{"formula": "AgSb2", "sg": "P-3m1", "case": "on the lattice of CdSb2", "xc": "r2SCAN meta-GGA", "mean NN distance [angstrom]": 3.028, "average of the 6 shortest interatomic distances from the Ag site [angstrom]": 3.071}
{"formula": "TiAuZnAl", "sg": "Pmmm", "case": "on the lattice of TiAuZnGa", "xc": "r2SCAN meta-GGA", "mean NN distance [angstrom]": 2.759, "average of the 12 shortest interatomic distances from the Al site [angstrom]": 2.808}
{"formula": "orthorhombic GeSi4C", "sg": "No. 44", "case": "using the SnSi4C cell parameters", "xc": "r2SCAN meta-GGA", "mean NN distance [angstrom]": 2.245, "average of the 2 shortest interatomic distances from the Ge site [angstrom]": 2.217}
{"formula": "In3GaAlN5", "sg": "R3m", "case": "+3% biaxial strain in the (10-10) plane, other dimensions held", "xc": "r2SCAN meta-GGA", "mean NN distance [angstrom]": 2.039, "smallest first-neighbour distance of gallium [angstrom]": 1.963, "maximum first-shell bond length around gallium [angstrom]": 2.087}
{"formula": "tetragonal Ti2GeSi3", "sg": "No. 123", "case": "using the W2GeSi3 cell parameters", "xc": "r2SCAN meta-GGA", "mean NN distance [angstrom]": 2.601, "average of the 10 shortest interatomic distances from the Ti site [angstrom]": 2.641}
{"formula": "MoPt2-type VNi2", "case": "-2.4% (001) biaxial strain, out-of-plane dimension fixed", "xc": "r2SCAN meta-GGA", "mean NN distance [angstrom]": 2.443, "smallest first-neighbour distance of nickel [angstrom]": 2.443, "maximum first-shell bond length around nickel [angstrom]": 2.530}
{"formula": "orthorhombic iron cobalt boride (FeCoB2)", "sg": "No. 44", "case": "using the FeRuB2 cell parameters", "xc": "DFT (PBEsol)", "mean NN distance [angstrom]": 1.924, "average of the 6 shortest interatomic distances from the Co site [angstrom]": 2.109}
{"formula": "LaVO4", "sg": "P2/c", "case": "on the lattice of LaTaO4", "xc": "r2SCAN meta-GGA", "mean NN distance [angstrom]": 1.863, "average of the 6 shortest interatomic distances from the V site [angstrom]": 2.059}